ZrCoIrGa (F-43m) was studied in DFT-r2SCAN, where its mean Bader basin volume V_Bader of Zr equals 12.1 Å³, its mean Bader basin volume V_Bader of Co equals 13.3 Å³, its mean Bader basin volume V_Bader of Ir equals 21.9 Å³ and its mean Bader basin volume V_Bader of Ga equals 13.0 Å³.

Within DFT-r2SCAN, Zr5In3S (P63/mcm) is found to have a mean Bader basin volume V_Bader of Zr of 17.3 Å³, a mean Bader basin volume V_Bader of In of 28.8 Å³ and a mean Bader basin volume V_Bader of S of 19.9 Å³.

LaPd3Ge (Cmcm) was studied in DFT-r2SCAN, where its mean Bader basin volume V_Bader of La equals 21.2 Å³, its mean Bader basin volume V_Bader of Pd equals 19.7 Å³ and its mean Bader basin volume V_Bader of Ge equals 16.0 Å³.

Within DFT-r2SCAN, FeTe2 (C2/m) is found to have a mean Bader basin volume V_Bader of Fe of 13.1 Å³ and a mean Bader basin volume V_Bader of Te of 31.5 Å³.